clean InAs(111)B-2×2, reaction Zn(C2H5)2(g) → ZnC2H5* + C2H5* (dissociative adsorption) at two atoms of one trimer (bare As and bare As), 1.92 nm² cell | r²SCAN+rVV10 (remark: not checked against measurements) | adsorption energy before reaction (negative if bound): -0.66 eV | reaction energy (from the separated reactants to the product): -1.28 eV